compound	space group	functional	theoretical bandgap energy [eV]
BaMg2Zn2Ge2	R-3m	vdW-DF-cx	0.0